Calculated properties

YTi2Pd9 [P4/mmm], substitutional Cu on the Pd site (Cu_Pd) (site 4 of 4), site fraction 1/18 by vdW-DF2 → electronic DOS in a window of about ±0.4 eV centered on the Fermi energy 0.479 states/eV per atom
SrNbIr [P4/nmm], substitutional Hf on the Nb site (Hf_Nb), site fraction 1/8 by HSE06 hybrid DFT → electronic DOS in a window of about ±0.4 eV centered on the Fermi energy 0.623 states/eV per atom
Sc5N4 [R-3m], neutral Sc vacancy defect (Vac_Sc) (site 3 of 3), simulation box of 36 atoms by DFT (PBEsol) → electronic DOS in a window of about ±0.4 eV centered on the Fermi energy 0.241 states/eV per atom
Sr3Pt4Zn4 [C2/m], substitutional In on the Zn site (In_Zn) (4-fold site), site fraction 1/12 by BEEF-vdW → electronic DOS in a window of about ±0.4 eV centered on the Fermi energy 0.370 states/eV per atom